Calculated properties

With B3LYP-D4/C-PCM with no outer waters, we obtain for the uncharged aqueous species [Sc(C6H5O7)(H2O)4] (distorted pentagonal bipyramidal, singlet, ligand bound by 1 alcohol O and 2 carboxyl O, protonated at carboxyl O; ligand, in any protonation state: citrate) a Sc–O (ligand alcohol) bond distance of 2.039 angstrom, a d_min(Sc–O_carboxyl) of 2.082 angstrom, a longest Sc–O(carboxyl) bond length of 2.153 angstrom, a shortest Sc–Ow bond distance of 2.235 angstrom and a greatest scandium–oxygen bond length to an aqua ligand of 2.266 angstrom.